{"formula": "(10-10)-oriented Sc2Pt3Sn surface", "sg": "P-3m1", "case": "11.9 Å film", "xc": "r2SCAN+SOC", "remark": "doubtful: it includes the strain energy of another functional's geometry", "surface energy [J/m2]": 1.20}
{"formula": "(100)-oriented Fr4TlBr5 surface", "sg": "I4", "case": "11.3 Å film", "xc": "MS0", "remark": "doubtful: it includes the strain energy of another functional's geometry", "surface energy [J/m2]": 0.12}